Task: estimate the HSE06 result for CaCdZnS3 in P3m1 (-2% biaxial strain in the (0001) plane).
Answer: calculated minimum direct band gap 2.424 eV

Task: estimate the r2SCAN result for trigonal Zn6SSe2Te3 in P3m1.
Answer: calculated minimum direct band gap 0.882 eV

Q: What does HSE06@PBE give for rhombohedral BiNbLi2O6 in R-3?
A: The calculated minimum direct band gap is 3.278 eV.

Q: What does PBEsol give for an atomically thin sheet of BAs?
A: The calculated minimum direct band gap is 0.744 eV.

Task: estimate the PBE0@PBE result for Mg4SiGe in R-3m.
Answer: calculated minimum direct band gap 1.972 eV

Q: What does PBEsol give for tetragonal Zn2Na2CSe in P4mm (-2.4% uniaxial strain along [001])?
A: The calculated minimum direct band gap is 0.737 eV.

Q: What does TPSS give for tetragonal VTaO5 in I4mm?
A: The calculated minimum direct band gap is 0.215 eV.

Task: estimate the PBEsol result for orthorhombic ZrPbO3 in Amm2 (+3% biaxial strain in the (100) plane).
Answer: calculated minimum direct band gap 2.941 eV